## Pt3Al4 [P4/mmm]
r2SCAN meta-GGA results
integrated solar absorptance A_sol of an optically flat surface: 31 %
quasi-static Q_LSPR (−ε_1/ε_2) at 633 nm: 1.15
reflectivity R(λ = 633 nm): 69 %
visible light transmittance of a film 10 nm thick: 43 %

## CsPd2Si2 [I4/mmm]
r2SCAN meta-GGA results
integrated solar absorptance A_sol of an optically flat surface: 48 %
quasi-static Q_LSPR (−ε_1/ε_2) at 800 nm: 0.00
reflectivity R(λ = 800 nm): 46 %
visible light transmittance of a film 10 nm thick: 35 %
variation of reflectance R with polarisation at 800 nm: 11 points
ω_p,mid/ω_p,max (principal values): 1

## V5S4 [I4/m]
r2SCAN meta-GGA results
integrated solar absorptance A_sol of an optically flat surface: 42 %
visible light transmittance of a film 200 nm thick: 0.0 %

## SrPdAl2 [Cmcm]
r2SCAN meta-GGA results
integrated solar absorptance A_sol of an optically flat surface: 40 %
quasi-static Q_LSPR (−ε_1/ε_2) at 532 nm: 0.11
reflectivity R(λ = 532 nm): 41 %
visible light transmittance of a film 10 nm thick: 46 %
variation of reflectance R with polarisation at 532 nm: 7 points

## Cd7Sb2 [R-3m]
r²SCAN+rVV10 results
integrated solar absorptance A_sol of an optically flat surface: 18 %
quasi-static Q_LSPR (−ε_1/ε_2) at 633 nm: 1.42
reflectivity R(λ = 633 nm): 82 %
visible light transmittance of a film 10 nm thick: 18 %
variation of reflectance R with polarisation at 633 nm: 5 points
mean interband contribution to Im ε between 800 and 2500 nm: 76.2

## MoS4 [R-3]
r2SCAN meta-GGA results
integrated solar absorptance A_sol of an optically flat surface: 69 %
visible light transmittance of a film 200 nm thick: 3 %
ω_p,mid/ω_p,max (principal values): 1
reflectivity R(λ = 555 nm): 16 %
quasi-static Q_LSPR (−ε_1/ε_2) at 555 nm: 0.00
variation of reflectance R with polarisation at 555 nm: 2 points

## ScGaAl2 [P4/mmm]
r2SCAN meta-GGA results
integrated solar absorptance A_sol of an optically flat surface: 39 %
quasi-static Q_LSPR (−ε_1/ε_2) at 250 nm: 0.51
reflectivity R(λ = 250 nm): 60 %
visible light transmittance of a film 10 nm thick: 10 %

## Bi2Te [P-3m1], wavelength: 250, thickness: 10
r2SCAN meta-GGA results
integrated solar absorptance A_sol of an optically flat surface: 27 %
visible light transmittance of a film 10 nm thick: 9 %
width of the hyperbolic energy window: 0.00 eV
variation of reflectance R with polarisation at 250 nm: 10 points

## NaAlSi [P4/nmm]
r²SCAN+rVV10 results
integrated solar absorptance A_sol of an optically flat surface: 61 %
quasi-static Q_LSPR (−ε_1/ε_2) at 633 nm: 0.00
reflectivity R(λ = 633 nm): 38 %

## Ba2Bi3 [Immm]
r²SCAN+rVV10 results
integrated solar absorptance A_sol of an optically flat surface: 52 %
quasi-static Q_LSPR (−ε_1/ε_2) at 633 nm: 0.00
reflectivity R(λ = 633 nm): 52 %

## CaPd3B [Pm-3m]
r2SCAN meta-GGA results
integrated solar absorptance A_sol of an optically flat surface: 44 %
quasi-static Q_LSPR (−ε_1/ε_2) at 800 nm: 0.00
reflectivity R(λ = 800 nm): 40 %
visible light transmittance of a film 10 nm thick: 23 %
variation of reflectance R with polarisation at 800 nm: 0 points

## CuAuGa8 [Cmmm]
r2SCAN meta-GGA results
integrated solar absorptance A_sol of an optically flat surface: 21 %
quasi-static Q_LSPR (−ε_1/ε_2) at 633 nm: 0.93
reflectivity R(λ = 633 nm): 78 %
visible light transmittance of a film 10 nm thick: 13 %
variation of reflectance R with polarisation at 633 nm: 1 points
mean interband contribution to Im ε between 800 and 2500 nm: 60.3

## tetragonal BaNi2As2 [I4/mmm]
r²SCAN+rVV10 results
integrated solar absorptance A_sol of an optically flat surface: 48 %
quasi-static Q_LSPR (−ε_1/ε_2) at 633 nm: 0.00
reflectivity R(λ = 633 nm): 41 %

## ScIr7 [Fm-3m]
r2SCAN meta-GGA results
integrated solar absorptance A_sol of an optically flat surface: 24 %
quasi-static Q_LSPR (−ε_1/ε_2) at 633 nm: 0.53
reflectivity R(λ = 633 nm): 71 %
visible light transmittance of a film 10 nm thick: 13 %
variation of reflectance R with polarisation at 633 nm: 0 points
mean interband contribution to Im ε between 800 and 2500 nm: 73.8

## Ti5Al2C3 [R-3m]
r2SCAN meta-GGA results
integrated solar absorptance A_sol of an optically flat surface: 49 %
quasi-static Q_LSPR (−ε_1/ε_2) at 633 nm: 0.00
reflectivity R(λ = 633 nm): 46 %
visible light transmittance of a film 10 nm thick: 27 %
variation of reflectance R with polarisation at 633 nm: 12 points

## CaYPd2 [Fm-3m]
r2SCAN meta-GGA results
integrated solar absorptance A_sol of an optically flat surface: 36 %
quasi-static Q_LSPR (−ε_1/ε_2) at 633 nm: 1.16
reflectivity R(λ = 633 nm): 68 %
visible light transmittance of a film 10 nm thick: 50 %

## LuMg2B6 [P6/mmm]
r2SCAN meta-GGA results
integrated solar absorptance A_sol of an optically flat surface: 52 %
quasi-static Q_LSPR (−ε_1/ε_2) at 633 nm: 0.00
reflectivity R(λ = 633 nm): 46 %

## Ta3SeS5 [P31m]
r²SCAN+rVV10 results
integrated solar absorptance A_sol of an optically flat surface: 55 %
quasi-static Q_LSPR (−ε_1/ε_2) at 633 nm: 0.24
reflectivity R(λ = 633 nm): 47 %

## MgPdZn2 [Fm-3m]
r2SCAN meta-GGA results
integrated solar absorptance A_sol of an optically flat surface: 23 %
quasi-static Q_LSPR (−ε_1/ε_2) at 633 nm: 2.12
reflectivity R(λ = 633 nm): 77 %
visible light transmittance of a film 10 nm thick: 50 %

## V2RuSi [F-43m]
r2SCAN meta-GGA results
integrated solar absorptance A_sol of an optically flat surface: 49 %
quasi-static Q_LSPR (−ε_1/ε_2) at 633 nm: 0.00
reflectivity R(λ = 633 nm): 55 %
visible light transmittance of a film 10 nm thick: 12 %
variation of reflectance R with polarisation at 633 nm: 0 points
mean interband contribution to Im ε between 800 and 2500 nm: 11.8

## BiSn2Te2 [R3m]
r2SCAN meta-GGA results
integrated solar absorptance A_sol of an optically flat surface: 26 %
quasi-static Q_LSPR (−ε_1/ε_2) at 532 nm: 0.46
reflectivity R(λ = 532 nm): 61 %
visible light transmittance of a film 10 nm thick: 28 %

## MgCu2-type CaAl2
r2SCAN meta-GGA results
integrated solar absorptance A_sol of an optically flat surface: 33 %
quasi-static Q_LSPR (−ε_1/ε_2) at 633 nm: 0.44
reflectivity R(λ = 633 nm): 58 %
visible light transmittance of a film 10 nm thick: 29 %
variation of reflectance R with polarisation at 633 nm: 0 points
ω_p,mid/ω_p,max (principal values): 1

## Na2CaHg [P4mm]
r²SCAN+rVV10 results
integrated solar absorptance A_sol of an optically flat surface: 17 %
quasi-static Q_LSPR (−ε_1/ε_2) at 555 nm: 3.03
reflectivity R(λ = 555 nm): 82 %
visible light transmittance of a film 10 nm thick: 65 %
variation of reflectance R with polarisation at 555 nm: 2 points
ω_p,mid/ω_p,max (principal values): 0.90

## Pd2In3 [P-3m1]
r2SCAN meta-GGA results
integrated solar absorptance A_sol of an optically flat surface: 39 %
quasi-static Q_LSPR (−ε_1/ε_2) at 532 nm: 0.31
reflectivity R(λ = 532 nm): 58 %
visible light transmittance of a film 10 nm thick: 23 %
variation of reflectance R with polarisation at 532 nm: 0 points
ω_p,mid/ω_p,max (principal values): 1

## Rh2In9 [P21/c]
r2SCAN meta-GGA results
integrated solar absorptance A_sol of an optically flat surface: 33 %
quasi-static Q_LSPR (−ε_1/ε_2) at 633 nm: 0.20
reflectivity R(λ = 633 nm): 66 %
visible light transmittance of a film 10 nm thick: 13 %
variation of reflectance R with polarisation at 633 nm: 4 points
ω_p,mid/ω_p,max (principal values): 0.93

## PtBi2 [Fm-3m]
r²SCAN+rVV10 results
integrated solar absorptance A_sol of an optically flat surface: 35 %
quasi-static Q_LSPR (−ε_1/ε_2) at 800 nm: 1.07

## CaTl2Sn [P4/mmm]
r2SCAN meta-GGA results
integrated solar absorptance A_sol of an optically flat surface: 19 %
quasi-static Q_LSPR (−ε_1/ε_2) at 633 nm: 1.31
reflectivity R(λ = 633 nm): 78 %
visible light transmittance of a film 10 nm thick: 25 %

## RhTe2 [Pa-3]
r2SCAN meta-GGA results
integrated solar absorptance A_sol of an optically flat surface: 51 %
quasi-static Q_LSPR (−ε_1/ε_2) at 633 nm: 0.00
reflectivity R(λ = 633 nm): 47 %
visible light transmittance of a film 10 nm thick: 22 %
variation of reflectance R with polarisation at 633 nm: 0 points
mean interband contribution to Im ε between 800 and 2500 nm: 16.6

## YPd2Si2 [I4/mmm]
r2SCAN meta-GGA results
integrated solar absorptance A_sol of an optically flat surface: 39 %
quasi-static Q_LSPR (−ε_1/ε_2) at 633 nm: 0.49
reflectivity R(λ = 633 nm): 59 %
visible light transmittance of a film 10 nm thick: 43 %

## RhAs [P63/mmc]
r2SCAN meta-GGA results
integrated solar absorptance A_sol of an optically flat surface: 36 %
quasi-static Q_LSPR (−ε_1/ε_2) at 800 nm: 0.52
reflectivity R(λ = 800 nm): 67 %
visible light transmittance of a film 10 nm thick: 35 %

## PdBi [P6_3/mmc]
r2SCAN meta-GGA results
integrated solar absorptance A_sol of an optically flat surface: 26 %
quasi-static Q_LSPR (−ε_1/ε_2) at 633 nm: 0.99
reflectivity R(λ = 633 nm): 73 %
visible light transmittance of a film 10 nm thick: 29 %

## MgPtGa [Pnma]
r2SCAN meta-GGA results
integrated solar absorptance A_sol of an optically flat surface: 29 %
quasi-static Q_LSPR (−ε_1/ε_2) at 532 nm: 0.86
reflectivity R(λ = 532 nm): 63 %
visible light transmittance of a film 10 nm thick: 36 %